Computed values

B3LYP-D4/C-PCM gives water attack facilitated by H3PO4(aq) on the SiN_x model cluster Si(NH2)3-N(SiH3)2 with rupture of the Si–N bond (associative attack at 1 molar etchant, with 3 more water molecules included explicitly) (remark: this method missed its lab check; probably overstates the barrier, as another protonated group would leave first; another of the molecules may react from a side branch more easily; ωB97M-V's Si-N barriers are far below those from measured etch rates) a free energy difference at 25 °C between the two points that fix the ωB97M-V barrier (upper minus lower) of 52.9 kJ mol⁻¹. r²SCAN gives a Ga atom (bonded to 4 O; 4.00 Å from the defect) at interstitial H (charge -1; as a hydroxyl; nearest metals Ga at 2.4 Å, Zn at 2.5 Å, Zn at 2.5 Å, Zn at 2.7 Å and Zn at 2.7 Å) in amorphous oxide of Ga and Zn in the atomic ratio 1:2 (remark: not checked against measurements; a learned potential made the glass; metals trap two of the electrons, and in HSE06 such forms are almost never as stable as charge +1; includes a lasting rearrangement of the glass; without the cell's charged background, about 0.2 eV higher per unit of positive charge; with the core hole its sign may differ) an initial-state chemical shift of the Ga 1s binding energy from its mean in the defect-free film of 0.09 eV and a Ga 1s BE shift (initial state only, same atom, defective minus pristine) of 0.28 eV. r2SCAN molecular dynamics gives the recoil ejection of GaF from the surface of OH-bearing amorphous InGaZnO4 in reconstructed form, with HF added at 0.9 per nm² (center-of-mass impulse on GaF along the outward normal, with its Ga atom 1.70 Å below the highest atom and 4 Ga-O bonds to the substrate, cell area 1.16 nm², T = 0 K) (remark: not checked against measurements; a learned potential made the glass) a kinetic energy left in the outward centre-of-mass motion of GaFO(OH) once free of the surface, estimated for a recoil of 13.96 eV of 1.28 eV and a kinetic energy left in the outward centre-of-mass motion of GaFO(OH) once free of the surface, estimated for a recoil of 15.48 eV of 2.89 eV. r2SCAN+rVV10 predicts that Cs adatom on a free-standing 1T-TiS2 monolayer containing a single top-layer S vacancy (relaxed adsorption geometry, approach from above) has a q_Bader(Cs) of 0.89 e, a Hirshfeld atomic spin moment, Cs of 0.01 Bohr magnetons, a M_tot of 3 Bohr magnetons, a shortest Cs-S distance of 3.74 Å and a shortest Cs-Ti distance of 4.11 Å. GGA-PBEsol gives non-polar orthorhombic (Pbcn) Hf0.5Zr0.5O2 with N on 3.12% of the anion sites and F on 3.12% of the anion sites (zero external stress, random alloy modelled by one Hf16Zr16O60N2F2 SQS) (remark: not checked against measurements) an energy relative to the polar orthorhombic Pca2_1 phase of 105.7 meV per formula unit. harmonic transition-state theory on r2SCAN+rVV10//rev-vdW-DF2 gives (CH3)2NNH2* dissociation to CH3N(CH2)NH2* + H* on Cl/Rh(111) with 6.0 Cl atoms/nm² (simulation cell of 1.01 nm² in the surface plane) (remark: the same calculation in rev-vdW-DF2 missed its lab check on clean surfaces' barriers; the slab's lower magnetic state isn't used; may be too fast, as any rise to the separated fragments isn't counted) a log₁₀ of the forward rate constant kf (s⁻¹) at 200 °C of 7.4, a log₁₀ of the forward rate constant kf (s⁻¹) at 300 °C of 8.4 and a log₁₀ of the forward rate constant kf (s⁻¹) at 400 °C of 9.1. r2SCAN+rVV10 gives the reaction N2H4(g) → N2H3* + H* (dissociative adsorption; N2H3 goes to the Al atom and H to the N atom) at two bonded surface atoms (bare Al and bare N) on pristine AlN(11-20) (periodic cell with a 1.07 nm² cross section) (remark: its k-points omit Γ, so the gap may be too wide) a position of the slab's highest filled level on the vacuum scale prior to the reaction step of -6.06 eV and an energy of the slab's lowest unoccupied state relative to the vacuum level before reaction of -2.03 eV. LDA gives monoclinic P21/c ZrO2 co-doped with Ga (3.12%) and V (3.12%) on the cation sublattice (zero external stress, random alloy modelled by one Zr30GaVO64 SQS) a ⟨ε^S⟩, static relative permittivity of 21.0, a smallest principal component of the clamped static dielectric tensor of 16.8, an intermediate principal static κ at fixed strain of 22.1 and a maximum principal static dielectric constant, strain-clamped of 24.2. rev-vdW-DF2//r2SCAN+rVV10 gives the reaction BCl* → B* + Cl* (decomposition of an adsorbed fragment; the group's Cl moves to a surface Ge atom that is two bonds from its site) bridging the two atoms of one dimer (Ge and Ge) on Ge(001) 2×1 surface without co-adsorbates (2.56 nm² slab cell) (remark: not checked against measurements) a reaction energy (negative = exothermic) of 0.09 eV. HSE06 on r2SCAN geometries predicts that an O atom (bonded to 3 Ga; 3.52 Å from the defect) at interstitial H (charge -1; as a hydroxyl; nearest metals Ga at 2.5 Å, Zn at 2.6 Å, Ga at 2.7 Å, Zn at 2.8 Å and Ga at 3.0 Å) in amorphous oxide of Ga and Zn in the atomic ratio 5:1 (remark: such values missed their lab check; a learned potential made the glass; metals trap two of the electrons) has a C_Q(¹⁷O) of 6.07 MHz. r2SCAN ΔSCF on r2SCAN+rVV10 geometries predicts that a Cl atom (in a molecule with no bond to the surface; bonded to W; one of 6 alike) of intact adsorbed WCl6 on a-SiO2 with OH coverage of 4.1 nm⁻² (0.69 nm⁻² coverage) (remark: its lab check passed, but had no case like this; one small patch, and a learned potential made the glass; the surface is metastable, as it has a lower form; less sure, as electrons probably drifted into a level that the hole pulls down) has a Cl 2p3/2 binding energy (referenced to the vacuum level of the adsorbate-free surface, calibrated to one measured line) of 205.28 eV. r2SCAN+rVV10 on rescaled r2SCAN geometries predicts that C trapped at a vacancy of N in diniobium nitride (P-31m) (the lowest of the inequivalent N sites, C coordinated by 6 Nb, vacancy formation included, C supplied by CH4 releasing H2, removed N to the pure element) (remark: not checked against measurements) has a solution energy without ZPE correction of 2.45 eV and a solution energy including r2SCAN zero-point energy of 1.90 eV. RPBE//rev-vdW-DF2 predicts that the reaction Co(acac)3(g) + 1/3 Si3H8(g) → CoSi(s) + 9/2 C2H4(g) + 6 CO(g) + 17/6 H2(g) (acac: acetylacetonate) (remark: this method missed its lab check, putting depositions too far uphill) has a ΔE_elec of reaction of 6.91 eV, a free energy of reaction, ΔGr, at 200 °C and a partial pressure of 1 bar for each gas of -2.96 eV, a free energy of reaction, ΔGr, at 300 °C and a partial pressure of 1 bar for each gas of -4.76 eV and a free energy of reaction, ΔGr, at 400 °C and a partial pressure of 1 bar for each gas of -6.56 eV. spin-polarized r2SCAN+rVV10 on geometries relaxed without spin predicts that a shorted capacitor of polar (Pca21) Hf0.5Zr0.5O2 (001) on Ti-ended TiN(111) and under RuAl(110) (8 cation planes thick, ordered alloy, rock-salt TiN and CsCl-type RuAl strained to fit the film, abrupt single-domain model, polarization counted from cubic fluorite, polarized away from the top interface) (remark: the same calculation in HSE06 missed its lab check; the film became distorted at an interface) has an electron barrier height for polarization directed away from the interface of 1.52 eV, an electron barrier height for polarization directed toward the interface of 0.36 eV, a depth of the valence-band maximum below the electrode Fermi level (P away from the interface) of 3.04 eV and a hole Schottky barrier height with polarization pointing toward the interface of 4.20 eV. HSE06 on r2SCAN geometries predicts that an O atom (bonded to 3 Ga at 1.88 to 1.98 Å) in amorphous oxide of In and Ga in the atomic ratio 1:5 (defect-free, melt-quenched sample 6) (remark: such values missed their lab check; a learned potential made the glass) has a C_Q(¹⁷O) of 6.81 MHz. r2SCAN+rVV10 gives a freestanding (001)-oriented film of TiO2 in the α-PbO2 structure (Pbcn, 6 cation layers thick) (4.5 × 5.5 × 4.9 Å cell setting, 2×1 lateral supercell, uptake of 2 HF per 50 Å² of each surface) (remark: not checked against measurements) a γ_surf (mean of both faces, relative to the crystal and free HF at 0 K) of 0.27 J/m2 and a [E(slab + n HF) − E(bare slab) − n E(HF)]/n of -1.981 eV. HSE06 on r2SCAN+rVV10 geometries predicts that monoclinic P21/c Hf0.5Zr0.5O2 co-doped with Ba (6.25%) and Nb (12.5%) on the cation sublattice (zero external stress, random alloy modelled by one Hf13Zr13Nb4Ba2O64 SQS) (remark: not checked against measurements; the monoclinic phase is strongly distorted) has a highest occupied electronic level measured from that of the polar Pca2_1 structure, with energies lined up at the anions of -0.22 eV and a ΔE_CBM vs polar Pca21 phase (anion alignment) of 0.16 eV. r2SCAN+rVV10 predicts that the band of the umbrella of GeH3 bonded to Si (2 modes per cell) at the reacting site after the step Ge2H6(g) → GeH3* + GeH3* (at an adatom and the nearest rest atom (bare Si and bare Si)) on clean adatom-bearing Si(111)-2×2 (lateral cell size 1.5 nm²) (remark: the product may have lower forms) has an intensity-weighted average harmonic wavenumber of 772 cm-1 and a harmonic wavenumber with deuterium substituted for hydrogen of 554 cm-1. HSE06 on r2SCAN geometries gives an O atom (bonded to 4 In; 3.61 Å from the defect) at interstitial H (charge +1; as a hydroxyl; nearest metals In at 2.4 Å, In at 2.4 Å, In at 2.5 Å, In at 2.7 Å and In at 3.5 Å) in amorphous In2O3 (remark: such values missed their lab check; a learned potential made the glass; the structure isn't a minimum in HSE06) a C_Q(¹⁷O) of -1.49 MHz. optB88-vdW//rev-vdW-DF2 gives the elementary step Co(CO)3(NO)* → Co(CO)2(NO)* + CO* on CoAl(110) (Al/Co termination) precovered with 2.2 CH3CH(CH2)CH3 per nm² (simulation cell of 0.91 nm² in the surface plane) (remark: the same calculation in rev-vdW-DF2 missed its lab check on clean surfaces' barriers; an adsorbed state may be short-lived; it may split as it lands; the saddle is mainly another motion than the bond's breaking) an activation barrier relative to the adsorbed reactant of 0.01 eV. DD-r2SCAN predicts that a N substitutional on O (N(O)) in rutile tin dioxide (total magnetic moment 2 μB for q = +3 and 1 μB for q = +2) (remark: it has rearranged away from the named sites; one charge is never the lowest (negative U); from an extrapolated curve; such barriers missed their lab check, and real ones can be far lower) has a classical thermal barrier for electron capture from the 1D configuration-coordinate model, starting charge state +3 of 0.14 eV. RPBE//rev-vdW-DF2 gives the reaction Ta(NH2)I5* → Ta(NH)I5* + H* on N-terminated ε-TaN(10-11) (remark: this method puts whole depositions too far uphill; a pose with a barely broken bond is lower) a reaction energy for separately adsorbed reactants and products of -0.22 eV. binary-encounter-Bethe (BEB) theory on Hartree-Fock orbitals with an ωB97M-V threshold gives gaseous SeMe(NEt2) (name: (diethylamido)(methyl)selenium) (remark: not checked against measurements) a total cross section for ionization by electron impact at 10 eV of 0.554 Å², a total cross section for ionization by electron impact at 12 eV of 1.39 Å², a total cross section for ionization by electron impact at 15 eV of 3.19 Å², a total cross section for ionization by electron impact at 20 eV of 7.47 Å², a total cross section for ionization by electron impact at 30 eV of 13.8 Å² and a total cross section for ionization by electron impact at 50 eV of 19.0 Å². HSE06 predicts that a Ga vacancy near the interface of pseudomorphic Al0.5Ga0.5N on GaN(0001) (3.6 Å into the GaN from interface 1, the Ga face, (0001), of GaN against Al0.5Ga0.5N, at a site bonded to 4 N) (remark: one site in one model; the defect moves or rebonds away from this site; includes a wider rearrangement of the stack; this method missed its lab check) has a +4/+3 CTL relative to the GaN VBM of 0.17 eV, an E_CBM(GaN) − ε(+4/+3) of 3.04 eV, a +4/+3 CTL relative to the Al0.5Ga0.5N VBM of 0.60 eV and an E_CBM(Al0.5Ga0.5N) − ε(+4/+3) of 3.55 eV.